Computed values

We ran transition-state theory with Eckart tunneling on ωB97M-V//ωB97X-D3(BJ) on the gas-phase silylation Ga(CH3)3 + SiHCl3 → Ga(SiCl3)(CH3)2 + CH4 (remark: not checked against measurements) and found that its log10 rate constant (cm3 molecule-1 s-1, 100 °C, high-P limit) is -33.1, its log10 rate constant (cm3 molecule-1 s-1, 200 °C, high-P limit) is -29.3, its log10 rate constant (cm3 molecule-1 s-1, 300 °C, high-P limit) is -26.7 and its log10 rate constant (cm3 molecule-1 s-1, 400 °C, high-P limit) is -24.9.

We ran rev-vdW-DF2//r²SCAN+rVV10 on initially clean MgO(100) with 5.7 adsorbed HBr molecules per nm² (1.41 nm² slab cell) (remark: a rebuilt layer, which a real surface needn't reach) and found that its modification-induced vacuum level shift, measured against the potential deep inside the slab is 2.56 eV.

When the initially bare (010) surface of α-MoO3 after O → 2 F exchange at 7.0 O sites per nm² (1.29 nm² slab cell) is calculated with HSE06//r²SCAN+rVV10 (remark: a rebuilt layer, which a real surface needn't reach; the slab may be too thin), the modification-induced vacuum level shift, measured against the potential deep inside the slab is -1.85 eV.

We ran DD-PBE0 on HSE06 geometries on a lanthanum dopant on a zirconium site in HfZrO4 (space group #7) (polar orthorhombic phase, Hf and Zr in alternate (001) planes, charge 0, spin 1/2, about C1 symmetry, nucleus: La with 8 O at 2.30 to 2.94 Å, part of the defect, 2.32 Å from the atom with the most spin) (remark: a lower, rearranged state exists; the isotropic part lacks core polarization) and found that its isotropic HFCC for lanthanum-139 is 115 MHz and its anisotropic HF constant b of ¹³⁹La (defined by A∥ = a + 2b) is 49.4 MHz.

When Mo(N(CH3)2)4 adsorbed on Si-terminated hexagonal MoSi2(10-11) is calculated with r²SCAN+rVV10//rev-vdW-DF2 (remark: the same calculation in rev-vdW-DF2 missed its lab check on binding energies), the free energy of adsorption with harmonic vibrational contributions at 200 °C and 10 Pa is -0.90 eV, the free energy of adsorption with harmonic vibrational contributions at 300 °C and 10 Pa is -0.51 eV and the free energy of adsorption with harmonic vibrational contributions at 400 °C and 10 Pa is -0.12 eV.

When LiHg3 (space group P63/mmc) (r2SCAN structure) is calculated with r²SCAN with spin–orbit coupling, the (ρ₀λ)_a, constant mean free path is 15.4 ×10⁻¹⁶ Ω m², the ρ₀λ product along c (constant mean free path approximation) is 11.0 ×10⁻¹⁶ Ω m² and the resistivity × mean free path (constant MFP, based on direction-averaged conductivity) is 13.6 ×10⁻¹⁶ Ω m².

We ran RPBE + Boltzmann transport on Au2Be (space group I4/mmm) (remark: the same calculation in r2SCAN missed its lab check) and found that its electron mean free path λ along a at 295 K, from the ρλ product and the phonon-limited resistivity is 9.80 nm, its electron mean free path in the c direction at 295 K, as the ρλ product over the electron-phonon resistivity is 9.92 nm, its λ_e along a (current-weighted, T = 295 K) is 10.4 nm and its electron mean free path along [001], weighted by contribution to the current, at 295 K is 10.2 nm.

When adsorbed NH3 on the Si0.5Ge0.5(100)-2×1 surface with singly Cl-terminated dimers (one Cl per dimer atom) (molecularly adsorbed at 0.82 per nm²) is calculated with r²SCAN+rVV10 (remark: not checked against measurements; one random arrangement of the alloy), the adsorption energy, defined as E(adsorbate/surface) − E(surface) − E(free adsorbate) is -0.53 eV.